Q: What does BEEF-vdW give for Mn₃Fe₄Co [#10] (at 20 gigapascals)?
A: The total magnetic moment per atom is 1.55 μB/atom.

Q: What does DFT-r2SCAN give for Cs₂KMoBrCl₅ [#107]?
A: The total magnetic moment per atom is 0.30 μB/atom.

Q: What does r²SCAN+rVV10 give for VPt₂Se₅Te [#156]?
A: The total magnetic moment per atom is 0.15 μB/atom.

Q: What does AM05 give for H₆VO₃F₃ [#160]?
A: The total magnetic moment per atom is 0.15 μB/atom.

Task: estimate the r²SCAN+rVV10 result for TiZrVS6 [P3m1].
Answer: total magnetic moment per atom 0.11 μB/atom

Q: What does BEEF-vdW give for GdZn₂Ge₂ [#139] (same cell size and shape as GdCu₂Ge₂)?
A: The total magnetic moment per atom is 1.38 μB/atom.

Task: estimate the DFT-HSE06 result for TiMn₂Te₆ [#12] (sheared by +4.5% between the [010] and [001] axes).
Answer: total magnetic moment per atom 0.67 μB/atom

Q: What does WC give for IrCoAl2 [P4/mmm] (on the lattice of IrCoGa2)?
A: The total magnetic moment per atom is 0.05 μB/atom.

Q: What does DFT-r2SCAN give for AgCo₄Ni₃ [#156] (biaxially strained by -2.25% in the (0001) plane)?
A: The total magnetic moment per atom is 1.12 μB/atom.

Task: estimate the DFT (LDA) result for FeRu4In5 [P4/mmm].
Answer: total magnetic moment per atom 0.21 μB/atom

Task: estimate the DFT-r2SCAN result for CoAl6 [R-3m].
Answer: total magnetic moment per atom 0.11 μB/atom

Task: estimate the DFT (LDA) result for RbGdS₂ [#194].
Answer: total magnetic moment per atom 1.75 μB/atom